Q: What does r²SCAN give for Cu2Ga2O5 in P-1?
A: The computed Eg is 0.89 eV.

Q: What does r²SCAN give for C2Sc5 in C2/m?
A: The computed Eg is 0.00 eV.

Q: What does HSE06 give for B2Be3C in Pnma?
A: The computed Eg is 0.18 eV.

Task: estimate the r2SCAN+rVV10 result for OP in P-1.
Answer: computed Eg 0.93 eV